| formula | space group | system | theory | remark | ²⁷Al Fermi contact coupling A_iso [MHz] | b(²⁷Al) = (A∥ − A_iso)/2 [MHz] |
|---|---|---|---|---|---|---|
| α-Al2O3 | No. 167 | rhodium in an interstitial position, charge +1, spin 1, about S6 symmetry, nucleus: Al with 6 O at 1.85 to 1.97 Å, 6.61 Å from the atom with the most spin, mean of 6 alike | DFT-HSE06 | the isotropic part lacks core polarization | 0.44 | 0.10 |
| wurtzite AlN | P63mc | Ca on Al's site next to Sc on Al's site, charge +1, spin 1, about Cs symmetry, nucleus: Al with 4 N at 1.86 to 1.90 Å, 1.9 Å from the atom with the most spin, mean of 2 alike | DFT-HSE06 | the isotropic part lacks core polarization | -12.6 | 0.46 |